Computed values

DFT (r2SCAN) predicts that Sb on the Bi site in BiInRbH (space group R3m) (sublattice concentration 1/8) has a lattice constant a of 4.700 Å, a lattice constant c of 20.20 Å, a mean distance from the doped site to its 3 nearest neighbours of 2.869 Å and a change in volume per atom of -0.649 %.

DFT (r2SCAN) gives Sn2Si5C (space group Pm) a density of states within about 0.4 eV of the Fermi level of 0.197 states/eV per atom.

r2SCAN+D3(BJ) predicts that Cl on the Se site (site 4 of 4) in Se2F (space group P1) (6.25% Cl doping) has a calculated widest gap near the Fermi level of 0.869 eV and a calculated gap between filled and empty levels of 0.261 eV.

r2SCAN+rVV10 gives a freestanding sheet of PbIn2F4 (space group I4/mmm) (N = 2 layers) an ionization energy of 4.8 eV.

EAM (force field) predicts that the (0 0 1) face of AlCuTi2 (space group P21/m) (film 22.5 angstroms in thickness) has a surface energy of 1.6 J/m2.

SevenNet-l3i5 (machine-learned potential) predicts that Cd3HgS3Te (space group P1) has a volume of 29 Å³/atom.

DFT (PBEsol) gives Pb substituting for Al (site 1 of 2) in AgAl4 (space group I4/m) (1 in 32) a density of states within about 0.4 eV of the Fermi level of 0.384 states/eV per atom.

hybrid DFT (HSE06) predicts that In on the Ge site (next to 1 Ni, 3 Ru and 5 Ti) in NiRuTi2Ge2 (space group Pmn21) (sublattice concentration 1/8) has a substitution energy of 2.3 eV.